First-principles data

An O atom (bonded to 4 Zn; 3.21 Å from the defect) at an O vacancy (charge 0; the missing O was bonded to 1 Ga and 3 Zn; nearest metals Ga at 1.6 Å, Zn at 1.7 Å, Zn at 2.6 Å, Zn at 2.8 Å and Ga at 3.2 Å) in amorphous Ga-Zn mixed oxide with a molar Ga-to-Zn ratio of 1:5 was studied in HSE06 on r²SCAN geometries (remark: such values missed their lab check; a learned potential made the glass), where its quadrupole coupling C_Q of ¹⁷O equals 5.02 MHz.

The reaction Al* + en(g) → Al(en)* (en = ethylenediamine) at a top Al atom (originally bonded to 3 F and 3 O) on (0001) surface of fluorinated α-Al₂O₃, 10.2 F atoms/nm² (for a reconstructed variant of the surface, lateral cell area 1.37 nm²) was studied in rev-vdW-DF2//r²SCAN+rVV10 (remark: not checked against measurements; a state may be metastable; the surface has many rebuilt forms, and lower ones may exist), where its reaction energy of the ligand's uptake equals -3.11 eV.

Within DFT-r2SCAN, In-site Re in cubic InAl₃As₄ [P-43m] (atomically ordered alloy) is found to have a Bader charge of the Re atom (defect charge +2) of 0.59 e, a Bader charge of the Re atom (defect charge +1) of 0.52 e, a Bader charge of the Re atom (defect charge 0) of 0.43 e and a Bader charge of the Re atom (defect charge -1) of 0.32 e.

Within r²SCAN+rVV10, the band of the bend of NH bonded to two Mo and N (the lower in wavenumber of 2 such; one mode per cell) at the reacting site after the step N2H4 → NHNH2* + H* (N2H4 dissociates at a bond to H) on half a monolayer of O in threefold-hollow sites on Mo(110), 2×1 (in-plane cell area of 1.1 nm²) (remark: not checked against measurements; the product may have lower forms) is found to have an infrared intensity (per cell, field normal to the surface) of 0.0 km/mol.

Within TASK on r²SCAN geometries, iodine-doped ZnTe (F-43m) with a dopant concentration of 5.6×10²⁰ atoms/cm³ (3.12% of the tellurium replaced) (neutral dopants in a periodic supercell, lattice constants fixed at the undoped r2SCAN+rVV10 values, without SOC) (remark: not checked against measurements; the sampled k-points may miss some valleys) is found to have a Fermi level above the conduction band edge (undoped host with as many electrons in jellium) of 0.476 eV.

Within HISS, Si-site Au in zincblende silicon carbide (total spin moment of 3 μB in the 0 charge state and 2 μB in the -1 charge state) (remark: the spin is unsure; such barriers missed their lab check, and real ones can be far lower) is found to have a Marcus capture barrier (electron capture at charge 0) of 0.26 eV.

Within PBE0-D3(BJ)/SMD//B3LYP-D4, the aqueous cleavage of the Si-O bond of Si(CH3)(OH)2-OSiH3 (a cluster model of a low-k organosilicate) by water (helped by F⁻) (explicit solvation by 3 further H2O, 1 mol dm⁻³ etchant, by an associative mechanism) (remark: this method missed its lab check; the change with temperature is unreliable) is found to have a log10 of the Eyring rate per bond in s⁻¹ (80 °C, 1 mol/L of etchant) of -1.9.

Within HSE06-D3(BJ)//r²SCAN+rVV10, the etch step (*Ge)SiH3 + *Ge-H → *Ge + *Ge + SiH4(g) (SiH4 leaving, with a neighbour's H; once the site has reacted with 2 H2) on H-terminated Si₀.₅Ge₀.₅(100)-(2×1) with one H per dimer atom (Si site with initial Si-H bond lengths of 1.48, 1.48 and 1.49 Å and Si-Ge of 2.39 Å, cleavage of the 2.39 Å bond, 1.22 nm² surface cell) (remark: its k-points omit Γ, so the gap may be too wide; may include the relief of strain in an etched pit; one random arrangement of the alloy) is found to have a calculated gap of the thin slab with its surface states (after the step, with any gaseous product gone) of 1.06 eV, a highest occupied level of the slab (after the step, with any gaseous product gone, relative to vacuum) of -5.34 eV and a lowest unoccupied level of the slab (after the step, with any gaseous product gone, relative to vacuum) of -4.28 eV.